Computed values

- Ni3Se4O10Cl2 (C2/m), (010) surface, ending in 3 O over Ni and, on the other side, ending in NiCl2 over 3 O: r²SCAN+U mean surface energy 0.41 J/m², empty surface states below conduction bottom 0.37 eV, mean tensile surface stress averaged over directions -0.3 N/m
- tetragonal Cu3 O4 P1 (I-42m, #121), (101) surface plane, outermost layer O, subsurface Cu: r2SCAN meta-GGA work function 5.5 eV
- hexagonal Co1 La3 O6 S3 W1 (P6₃/m, #176), V_La defect: r²SCAN with HSE06 band edges (remark: further charges may be stable) emission width at 300 K (electron capture at charge -2) 0.36 eV
- monoclinic Cr1 F2 O2 (P2₁/c, #14), (001) surface plane, outermost layer F, subsurface O: r²SCAN+rVV10 tensile surface stress averaged over directions -0.2 N/m
- Cd2TeSe (P-4m2), (001) surface, ending in half a plane of Cd over Te, from the bulk band edges: r²SCAN+rVV10 ionization potential 5.4 eV
- AgZn3GaS5 (P1), Ag on Zn's site, site 1a at 0.01 0.79 0.41: r²SCAN with HSE06 band edges (remark: further charges may be stable) transition level above valence band (0/-1) 0.66 eV, transition level below conduction band (0/-1) 2.19 eV
- monoclinic Li1 N3 (C2/m, #12), V_N⁰ defect, 4i site at (0.38, 0, 0.26), N-rich conditions: r2SCAN meta-GGA formation energy 0.6 eV
- 4H-SiC, (S_C + Oᵢ) complex: HSE06 hybrid DFT (remark: S_C–O_i(+2) is lower with its parts further apart) metastable transition level above valence band (+2/+1) 2.32 eV, metastable transition level below conduction band (+2/+1) 0.82 eV
- titanite-type CaAlSiO₄F, P_Si defect: r²SCAN with HSE06 band edges transition level above valence band (+1/0) 6.03 eV, transition level below conduction band (+1/0) 1.24 eV
- rhombohedral Ag3 Bi1 Te3 (R-3, #148), (10-10) surface plane, outermost layer Ag3 Bi1 Te3, subsurface Ag3 Bi1 Te3, from the bulk band edges: HSE06 hybrid DFT electron affinity 4.0 eV
- cubic La2 O4 Sr1 (Fd-3m, #227), Sr_La defect: r²SCAN with HSE06 band edges (remark: further charges may be stable) zero phonon line (electron capture at charge 0) 4.26 eV, relaxation energy (electron capture at charge 0) 0.86 eV, mean phonon energy (electron capture at charge 0) 41 meV, lower bound on the Huang Rhys factor (electron capture at charge 0) 20.7, classical barrier to nonradiative capture (electron capture at charge 0) 3.39 eV, emission peak if radiative (electron capture at charge 0) 3.40 eV
- monoclinic Cs3 O8 P2 Y1 (P2₁, #4), Cl_O defect, on the 2a site, fractional coordinates 0.43, 0.32, 0.99: r²SCAN with HSE06 band edges zero phonon line (hole capture at charge -1) 3.61 eV, relaxation energy (hole capture at charge -1) 1.66 eV, mean phonon energy (hole capture at charge -1) 66 meV, classical barrier to nonradiative capture (hole capture at charge -1) 0.57 eV, emission peak if radiative (hole capture at charge -1) 1.95 eV, emission width at 300 K (hole capture at charge -1) 0.84 eV